First-principles data

compound, space group, system, method, remark, result
CH₃C(N)CH₂O/Cu(111), -, -, rev-vdW-DF2, this method missed its lab check, "formation energy (against CH4(g), NH3(g), H2O(g) and H2(g)) 3.80 eV"
dissociation of adsorbed CH₃NH₂ into CH₂NH₂* and H* on Si-terminated CoSi₂(111), -, -, harmonic transition-state theory on r2SCAN+rVV10//rev-vdW-DF2, the same calculation in rev-vdW-DF2 missed its lab check on barriers, "log10 of the forward rate constant in s⁻¹ (200 °C) -1.3; log10 of the forward rate constant in s⁻¹ (300 °C) 1.0; log10 of the forward rate constant in s⁻¹ (400 °C) 2.6; log10 of the backward rate constant in s⁻¹ (300 °C, per site at unit coverages) 4.5; log10 of the reaction probability per collision from the gas (300 °C) -4.2"
"amorphous mixed oxide of indium, gallium and zinc in the atomic proportions 1:3:2", -, "Ga atom (bonded to 5 O; to 4 O without the defect; 3.51 Å from the defect) at an O vacancy (charge +2; the missing O was bonded to 3 Ga; nearest metals Ga at 1.7 Å, Ga at 1.9 Å, Zn at 3.1 Å, Zn at 3.3 Å and Ga at 3.4 Å)", r2SCAN meta-GGA, "not checked against measurements; a learned potential made the glass; includes a lasting rearrangement of the glass; without the cell's charged background, about 0.2 eV higher per unit of positive charge; with the core hole its sign may differ", initial-state Ga 1s binding-energy shift (relative to its element's mean in the defect-free film) -0.19 eV; initial-state Ga 1s binding-energy shift (relative to the same atom without the defect) -0.32 eV
"TiO₂:Al (rutile, 2 Al_Ti + 1 V_O in 16 f.u.)", -, "pseudomorphic (110) film on MoO₂, lowest-energy arrangement identified, space group P1, parent rutile axes, a ≤ b", DFT-LDA, the same calculation in PBEsol on the r2SCAN+rVV10 structure missed its lab check; the rutile cell can't hold a distortion that may lower it; for one orientation of the dopants, optical permittivity along a 5.85; optical permittivity along b 5.85; optical permittivity along c 7.46
m-ZrO₂, -, "Ga_{Zr}, q = -1, w/o free-carrier scattering, directional avg.", r2SCAN + T-matrix and Boltzmann transport, this method missed its lab check on dopants that give free carriers; the defect's scattering is probably a little low; the host's anharmonic force constants fit less well than usual, lattice thermal conductivity at 300 K (1e17 defects/cm³) 10.8 W/(m K); lattice thermal conductivity at 300 K (1e18 defects/cm³) 10.8 W/(m K); lattice thermal conductivity at 300 K (1e19 defects/cm³) 10.6 W/(m K); lattice thermal conductivity at 300 K (1e20 defects/cm³) 9.36 W/(m K); lattice thermal conductivity at 300 K (1e21 defects/cm³) 5.78 W/(m K)
Σ99 (557)[1-10] symmetric tilt grain boundary in diamond-cubic Si, -, -, HSE06 hybrid DFT, not checked against measurements; a lower structure may exist; may depend on the cell's size, work of separation 2.73 J/m²
Ge-I, -, "N_{Ge}, q = -1, defect density 1×10²⁰ cm⁻³, without phonon-carrier scattering", PBEsol (partly with r2SCAN force constants) + T-matrix and Boltzmann transport, "the same calculation in r2SCAN missed its lab check on dopants that give free carriers; from a small supercell, whose images affect the defect strongly; the host's gap nearly or wholly closes in this functional; the force constants are rough", mean phonon-defect scattering rate (0.5 THz) 0.052 ns⁻¹; mean phonon-defect scattering rate (1 THz) 0.88 ns⁻¹; mean phonon-defect scattering rate (1.5 THz) 5.5 ns⁻¹; mean phonon-defect scattering rate (2 THz) 23 ns⁻¹; mean phonon-defect scattering rate (3 THz) 35 ns⁻¹; mean phonon-defect scattering rate (4 THz) 9.0 ns⁻¹
rutile TiO2 with 1 Mg for Ti and 1 interstitial Mg in 16 formula units, -, "lowest arrangement found, stress-free, space group Cm, the ideal rutile cell's axes a ≤ b", DFT-LDA, the same calculation in PBEsol on the r2SCAN+rVV10 structure missed its lab check; the rutile cell can't hold a distortion that may lower it, optical permittivity along a 6.32; optical permittivity along b 6.32; optical permittivity along c 7.66
bare Mo(110) surface versus the β-Si₃N₄(0001) surface with 6.0 OH per nm² and 6.0 NH per nm², -, "initial uptake of MoO2Cl2 after the inhibitor (dimethylamino)trimethylsilane (100 Pa; a layer with a one-molecule gap in each cell wherever it stays), precursor partial pressure 10 Pa", transition-state theory on optB88-vdW//r2SCAN+rVV10 (no better than guessing on published processes), "r2SCAN+rVV10 missed its lab check on sticking probabilities; first steps on ideal surfaces, not a film's selectivity; the slab has a lower form; this approach missed its lab check on selectivity; uptake on Mo(110) may be too high; uptake on hydroxylated Si3N4 may be too high", log10 of the uptake rate on Mo(110) over that on hydroxylated Si3N4 (250 °C) 3.1; log10 of the uptake rate on Mo(110) over that on hydroxylated Si3N4 (400 °C) 3.3; log10 of the uptake rate on Mo(110) over that on hydroxylated Si3N4 (550 °C) 3.4
"unsaturated Si bond on an Si atom bonded to one Ge, one O and one Si near the interface of HfO₂/SiO₂ on Si₀.₅Ge₀.₅(001) with the in-plane lattice constant of Si", -, "0.6 Å from interface 1 into the Si₀.₅Ge₀.₅, whose upper (001) face abuts SiO₂", TASK, one site in one model; the same calculation in HSE06 failed its lab check on Si and SiC, effective correlation energy U (charge 0) 1.02 eV
clean Rh(111), -, "F atom (in F3S; bonded to S; one of 3 alike) of reacted SF6 (split into F3S (on Rh) and 3 × F (on Rh)), adsorbed at an areal density of 1.01/nm²", r2SCAN ΔSCF on r2SCAN+rVV10 geometries, "its lab check passed, but had no case like this; other products may be lower", "core-level F 1s binding energy (from the Fermi level, calibrated to one measured line) 685.98 eV"
bare W(100), -, "one impact of a neutral 15 eV He atom, incident along the normal, on a line that passes 0.42 Å from W at the top and 1.76 Å from W 1.5 Å below the top, slab at 0 K, depths below the host's highest atom, negative above it", r2SCAN molecular dynamics, "one trajectory, not a mean", kinetic energy of the slab (at 72.6 fs) 0.26 eV
"amorphous mixed oxide of indium, gallium and zinc in the atomic proportions 3:1:2", -, "In atom (bonded to 5 O; 3.38 Å from the defect) at an O vacancy holding one H (charge +1; as H on metal; the missing O was bonded to 2 In, 1 Ga and 1 Zn; nearest metals Zn at 2.0 Å, In at 2.1 Å, Ga at 2.3 Å, In at 2.5 Å and Zn at 3.2 Å)", LAK on r2SCAN geometries, "such values missed their lab check, which had only other elements; a learned potential made the glass", quadrupole coupling C_Q of ¹¹⁵In 111 MHz
the aqueous cleavage of the Si-O bond of Si(OH)3-OB(OH)2 (a cluster model of borosilicate glass) by HF2⁻, -, "3 further explicit waters, etchant at 1 mol/L, associative path", ωB97M-V/SMD//B3LYP-D4, this method missed its lab check, "Gibbs energy barrier at 25 °C (largest rise from the reactants or any minimum reached first) 34.2 kJ/mol; log10 of the Eyring rate per bond in s⁻¹ (25 °C, 1 mol/L of etchant) 6.8; log10 of the second-order Eyring rate constant per bond in L mol⁻¹ s⁻¹ (25 °C, dilute limit) 6.8"
gaseous HfCp(NEtMe)3, -, -, PBE0-D3(BJ), -, dipole moment 0.20 D; HOMO energy -5.57 eV; computed HOMO-LUMO gap 5.32 eV; zero-point energy 1087.3 kJ/mol; standard entropy at 298 K 681 J/(mol K); harmonic wavenumber of the strongest infrared band 2970 cm-1
"amorphous mixed oxide of indium, gallium and zinc in the atomic proportions 4:2:3", -, "Ga atom (bonded to 5 O; 3.88 Å from the defect) at interstitial H (charge -1; as H on metal; nearest metals In at 1.7 Å, In at 2.4 Å, In at 3.1 Å, Zn at 3.3 Å and Zn at 3.6 Å)", r2SCAN meta-GGA, "not checked against measurements; a learned potential made the glass; usually not the lowest form at this charge; without the cell's charged background, about 0.2 eV higher per unit of positive charge; with the core hole its sign may differ", initial-state Ga 1s binding-energy shift (relative to its element's mean in the defect-free film) -0.22 eV; initial-state Ga 1s binding-energy shift (relative to the same atom without the defect) -0.28 eV
"breakup of surface-bound SiBr₂Cl₂ into surface-bound SiBr₂Cl and Cl fragments on (021)-oriented, Si-terminated C49 TiSi₂ (crystal axes chosen so that a < c < b)", -, -, harmonic transition-state theory on r2SCAN+rVV10//rev-vdW-DF2, the same calculation in rev-vdW-DF2 missed its lab check on barriers, "log10 of the forward rate constant in s⁻¹ (200 °C) 5.3; log10 of the forward rate constant in s⁻¹ (300 °C) 6.6; log10 of the forward rate constant in s⁻¹ (400 °C) 7.5; log10 of the backward rate constant in s⁻¹ (300 °C, per site at unit coverages) -5.1; log10 of the reaction probability per collision from the gas (300 °C) -7.1"
Y2Au2Sn, P42/mnm, r2SCAN structure, r2SCAN + SOC, -, mean Fermi velocity 5.31 ×10⁵ m/s
shorted capacitor of wurtzite Al0.67Sc0.33N (0001) on Pt(111) and under Ti-ended TiN(111), -, "8 cation planes thick, ordered alloy with zigzag chains of the rarer cation, fcc Pt and rock-salt TiN strained to fit the film, abrupt single-domain model", TASK on r2SCAN+rVV10 geometries, "not checked against measurements; the top electrode is strained by up to 5.6%; such voltages were far off in lab checks, mostly with the wrong sign", "built-in voltage (top electron barrier minus bottom, at zero displacement field) -0.97 V"
the reaction Mo(CH2CHCHCH2)* → Mo* + CH2CHCHCH2* on Mo(110), -, -, harmonic transition-state theory on optB88-vdW//rev-vdW-DF2, the same calculation in rev-vdW-DF2 missed its lab check on barriers, "log10 of the forward rate constant in s⁻¹ (200 °C) 7.0; log10 of the forward rate constant in s⁻¹ (300 °C) 8.1; log10 of the forward rate constant in s⁻¹ (400 °C) 8.9; log10 of the backward rate constant in s⁻¹ (300 °C, per site at unit coverages) 7.9"
aq. reaction forming Ti(OH)₃(ONH₂) plus Ti(OH)₃(NH₂) from NH₂OH plus Ti(OH)₃(NHTi(OH)₃), -, "solutes in molecular (undissociated) form, 1 M in pure water, implicit solvation only", DLPNO-CCSD(T)/CBS//B3LYP-D4 plus ωB97M-V/SMD solvation, checked against only a few measurements, Gibbs energy of reaction at 25 °C -98.9 kJ/mol
"Ge-terminated Si(001)-(2×1), clean apart from the reaction site, with Ge as the top atomic layer", -, "reaction BH* → B* + H* (decomposition of an adsorbed fragment; the group's H moves to a surface Ge atom that is three or more bonds from its site) bridging neighbouring atoms of two dimers in one row (Ge and Ge), 2.36 nm² surface cell", r2SCAN+rVV10, not checked against measurements; the reference surface relaxed to a lower form; the surface rearranged as it relaxed, "reaction energy (to the product, at the best site found) 0.75 eV"
"Pbcn-phase HfO₂ with Lu and Nb substituting 6.25% and 6.25% of the cations, respectively", -, "no applied stress, one SQS realization with cell contents Hf₂₈Lu₂Nb₂O₆₄", GGA-PBEsol, not checked against measurements, shortest edge of the pseudocubic cell 4.910 Å; middle edge of the pseudocubic cell 5.201 Å; longest edge of the pseudocubic cell 5.722 Å
the reaction Ru(EtCp)2* → Ru(EtCp)* + (EtCp)* on Ru(0001) precovered with 5.0 H per nm², -, 1.59 nm² cell, harmonic transition-state theory on r2SCAN+rVV10//rev-vdW-DF2, "the same calculation in rev-vdW-DF2 missed its lab check on clean surfaces' barriers; the search may have missed a lower arrangement of the layer; a lower path, on which other bonds change too, may exist; the path may rise further; only an estimate, as no saddle converged; may be too fast, as any rise to the separated fragments isn't counted", "log10 of the forward rate constant in s⁻¹ (200 °C) -4.6; log10 of the forward rate constant in s⁻¹ (300 °C) -1.4; log10 of the forward rate constant in s⁻¹ (400 °C) 0.8; log10 of the reaction probability per collision from the gas (300 °C, if the layer doesn't block it) -3.3"